DFT results

In experiments on Pb3O4 (minium, P42/mbc), the density is 9100 kg/m³. In experiments on Pb3O4 (tetragonal, P42/mbc), the cohesive energy is 3.3927 eV per atom (0 K). When Pb$_{3}$O$_{4}$ [#55] is calculated with r2SCAN+rVV10, the D$_{calc}$ is 9.87 g/cm3, the formation energy ΔE$_{cp}$ relative to the most competing phases is 19 meV/atom and the cohesive energy of the solid is 4.14 eV atom⁻¹.